Calculated properties

PBEsol run on LaRe3Si2 (space group P6/mmm), +2% biaxial strain in the (0001) plane finished: out-of-plane strain normal to (0001) = -1.639 %
PBEsol run on NaMo6Se8 (space group R-3), +2.4% biaxial strain in the (0001) plane finished: out-of-plane strain normal to (0001) = -1.062 %
PBEsol run on TiSiC2 (space group R3m, #160), -0.75% (0001) biaxial strain finished: out-of-plane strain normal to (0001) = 0.409 %
PBEsol run on ZrSiC2 (space group P3m1, #156), +2% (0001) biaxial strain finished: out-of-plane strain normal to (0001) = -1.303 %
PBE run on Cd2SSe (space group R3m), +1.5% biaxial strain in the (0001) plane finished: out-of-plane strain normal to (0001) = -1.224 %
PBEsol run on alpha-LiAlO2 (space group R-3m, #166), -1% (0001) biaxial strain finished: out-of-plane strain normal to (0001) = 0.247 %
PBE+D3(BJ) run on NbWS2Se2 (space group P3m1), -0.8% biaxial strain in the (0001) plane finished: out-of-plane strain normal to (0001) = 0.209 %
PBE+D3(BJ) run on WSnS4 (space group P-6m2, #187), -2.4% (0001) biaxial strain finished: out-of-plane strain normal to (0001) = 0.764 %
PBEsol run on BaMo6S8 Chevrel phase, -0.8% (0001) biaxial strain finished: out-of-plane strain normal to (0001) = 0.301 %
PBEsol run on Mg2ZnO3 (space group P-3m1, #164), -1% (0001) biaxial strain finished: out-of-plane strain normal to (0001) = 0.873 %
PBEsol run on Cd2SeTe (space group R3m), +3% biaxial strain in the (0001) plane finished: out-of-plane strain normal to (0001) = -2.532 %
r2SCAN+D3(BJ) run on WMoSe4 (space group P-6m2), +2% biaxial strain in the (0001) plane finished: out-of-plane strain normal to (0001) = -0.872 %
PBE+D3(BJ) run on WVS2Se2 (space group P3m1), +1% biaxial strain in the (0001) plane finished: out-of-plane strain normal to (0001) = -0.376 %
PBEsol run on AgAu3O2 (space group R-3m, #166), +0.75% (0001) biaxial strain finished: out-of-plane strain normal to (0001) = -1.157 %
PBE+D3(BJ) run on 1T-NbSe2, -2% (0001) biaxial strain finished: out-of-plane strain normal to (0001) = 1.096 %
PBE run on Cd2MgSeTe2 (space group P3m1), +1% biaxial strain in the (0001) plane finished: out-of-plane strain normal to (0001) = -0.778 %
PBE run on Al2NP (space group R3m, #160), +1.5% (0001) biaxial strain finished: out-of-plane strain normal to (0001) = -0.619 %
PBE+D3(BJ) run on ordered W0.5Mo0.5S1.5Se0.5 (space group P3m1, #156), -1% (0001) biaxial strain finished: out-of-plane strain normal to (0001) = 0.355 %
PBE+D3(BJ) run on rhombohedral Bi2Se3, -2% (0001) biaxial strain finished: out-of-plane strain normal to (0001) = 2.174 %
PBE+D3(BJ) run on Ga8Se7S (space group P3m1), -1% biaxial strain in the (0001) plane finished: out-of-plane strain normal to (0001) = 0.613 %
PBEsol run on ordered Cd0.5Zn0.5O (space group P3m1, #156), +1.2% (0001) biaxial strain finished: out-of-plane strain normal to (0001) = -1.184 %
PBEsol run on ScInN2 (space group R-3m), -1.2% biaxial strain in the (0001) plane finished: out-of-plane strain normal to (0001) = 0.684 %
PBE+D3(BJ) run on Bi3SbTe6 (space group R3m, #160), -2.4% (0001) biaxial strain finished: out-of-plane strain normal to (0001) = 2.621 %
PBEsol run on Li4Fe3NiO8 (space group R-3m, #166), -3.6% (0001) biaxial strain finished: out-of-plane strain normal to (0001) = 2.620 %